At the HSEsol level, the point defect Li_Ga in monoclinic gallia (lowest-energy configuration for each charge state) (remark: the supercell may bias an open shell's anisotropy; not checked against measurements) shows a minimum principal component of the elastic dipole tensor for q = 0 (positive = expansive) of 0.1 eV, a middle principal value of the elastic dipole tensor P_ij at q = 0 (positive = expands the crystal) of 2.2 eV and an elastic dipole tensor, max. principal value (q = 0, > 0 for expansion) of 5.3 eV.
According to HSE06, a substitutional vanadium impurity at the Si site in alpha-quartz silicon dioxide (P3₂21) (lowest-energy configuration for each charge state) (remark: not checked against measurements) has a P_min (q = +1, E_F at VBM), lowest principal value of the elastic dipole tensor P_ij (P > 0 for expansion) of -0.1 eV, an intermediate principal double-force moment of the defect (elastic dipole, positive = expansive), charge +1, Fermi level at the top of the valence band of 1.4 eV and a largest elastic dipole eigenvalue at charge +1, Fermi energy at the valence-band maximum (positive if the lattice expands) of 1.6 eV.